Task: estimate the rev-vdW-DF2 result for the elementary step cyclo[C(C(CH2)(CH3))CHCHC(CH3)CHCH]* -> cyclo[C(C(CH)(CH3))CHCHC(CH3)CHCH]* + H* on the Ru(10-11) surface.
Answer: length of the breaking C-H bond in the transition state 1.63 Å, ν‡ (magnitude of the imaginary frequency, fixed slab) 813 1/cm, Bader charge on the adsorbate in the transition state (net) -0.72 e and zero-point energy correction to the forward activation energy -0.13 eV